When the (10-10) surface plane of La1 Rh3 [P6₃/mmc] is calculated with r2SCAN, the vacuum work function is 3.25 eV. When Lu2 Mg1 S4 [Pnma] is calculated with r2SCAN, the formation enthalpy is -2.08 eV atom⁻¹.